Simulation summary

When the (100) surface of Bi2Te2S (space group Pnma) is calculated with band alignment in G0W0 (on r2SCAN's bands), the ionisation energy of the most stable surface (G₀W₀) is 5.64 eV and the depth of the G0W0 quasiparticle conduction band edge below the vacuum level is 4.64 eV.
When InSiSe3(0001) surface (space group P-31m, #162) is calculated with band alignment in G0W0 (on r2SCAN's bands), the ionisation energy of the most stable surface (G₀W₀) is 6.87 eV and the one-shot GW electron affinity at the most stable facet is 5.00 eV.